With HSE06, we obtain for triclinic BiBr2I4Na2Tl (P1) (remark: doubtful: it includes the strain energy of another functional's geometry) an energy of mixing from Na2TlBiI6 and Na2TlBiBr6 in the R3 structure of 6.758 meV/atom.